First-principles data

Calculations on a wurtzite GaN(0001) thin-film capacitor with its top and bottom Nb(110) electrodes shorted together (8 cation planes thick, bcc Nb strained to fit the film, single domain, at the interface that the polarization points away from) with r2SCAN+rVV10 (remark: not checked against measurements; an electrode reconstructed; an interface reacted) yield a net Bader charge on the half of the electrode adjacent to the interface of 13.30 e/nm² and an average atoms-in-molecules (AIM) charge q(N) of the film's outermost nitrogen of -1.62 e.